Calculated properties

When rhombohedral ScAl2GaO6 (R3) is calculated with DFT-PBEsol, the ΔHf is -2.89 eV/atom.
We ran MACE-MPA-0 (machine-learned potential) on hexagonal TaWTiN3 (P-6) and found that its ΔHf is -0.88 eV/atom.
When orthorhombic Ni2GeSi (Pmc21) is calculated with WC (remark: doubtful: it includes the strain energy of another functional's geometry), the ΔHf is -0.44 eV/atom.
We ran DFT-PBEsol on monoclinic InGa2Al3As6 (Cm) and found that its ΔHf is -0.34 eV/atom.
We ran optB88-vdW on Hf3AlC2 MAX phase (P63/mmc) (remark: doubtful: it includes the strain energy of another functional's geometry) and found that its ΔHf is -0.92 eV/atom.
When trigonal W2Se3Te (P3m1) is calculated with DFT-PBE (remark: doubtful: it includes the strain energy of another functional's geometry), the ΔHf is -0.35 eV/atom.
We ran rSCAN on rhombohedral CdZnSSe (R3m) (remark: doubtful: it includes the strain energy of another functional's geometry) and found that its ΔHf is -0.77 eV/atom.
We ran DFT-PBE on trigonal Cs5Ag3 (P3m1) and found that its ΔHf is 0.08 eV/atom.
When tetragonal Tl2NiZrTe4 (I-42m) is calculated with revPBE (remark: doubtful: it includes the strain energy of another functional's geometry), the ΔHf is -0.29 eV/atom.
When monoclinic V11FeB8 (P2/m) is calculated with DFT-PBE, the ΔHf is -0.70 eV/atom.
When monoclinic Na3Li2Cl5 (C2/m) is calculated with DFT-PBE, the ΔHf is -1.82 eV/atom.
We ran DFT-PBEsol on orthorhombic AuLi2Cl3 (Cmcm) and found that its ΔHf is -1.24 eV/atom.